Calculated properties

Task: estimate the LDA result for a neutral Cd interstitial in K4CdCl6 (space group R-3c) (44-atom cell, from the pure elements) (remark: doubtful: it includes the strain energy of another functional's geometry).
Answer: formation energy 1.87 eV

Q: What does HSE give for the (010) surface plane of Y₇Pd₂Se₂ (space group Imm2, orthorhombic) (15.2 Å thin film) (remark: doubtful: it includes the strain energy of another functional's geometry)?
A: The surface energy per unit area is 1.39 J/m².

Q: What does GGA-PBEsol give for Nb₄Ru₄CN₃ (space group I4mm, tetragonal)?
A: The enthalpy of formation is -0.60 eV/atom.

Task: estimate the r2SCAN+rVV10 result for the (100) surface plane of ordered CdS₀.₈Te₀.₂ (space group I4̄m2, tetragonal) (8.5 Å thin film).
Answer: surface energy per unit area 0.50 J/m²